Calculated properties

crystal  symmetry  theory  result
Cu₃Sb₂  Pn3̄m, #224  GGA-PBEsol  crystallographic density Dx 7.037 g/cm3; mean nearest-neighbor separation 2.553 angstrom; lattice parameter along the a axis 5.895 angstrom; mean bond length between the Cu site and its 4 nearest neighbours 2.553 angstrom
MoAg  Pm3̄m, #221  GGA-PBEsol  crystallographic density Dx 10.56 g/cm3; mean nearest-neighbor separation 2.751 angstrom; lattice parameter along the a axis 3.176 angstrom; d_min(Mo–any atom) 2.751 angstrom